Calculated properties

| formula | case | method | remark | stacking energy relative to AbA Bc [meV per unit cell] | d_int (distance between the layers' facing atomic planes) [angstrom] | potential step (top vacuum minus bottom vacuum) [mV] |
|---|---|---|---|---|---|---|
| bilayer of boron phosphide on MoSSe (S-Mo-Se from the bottom) in AbA Ab stacking | sites labeled bottom to top, uppercase for anions and lowercase for cations, strained to the same lattice parameter | LDA | not checked against measurements | 45.60 | 3.607 | 811.7 |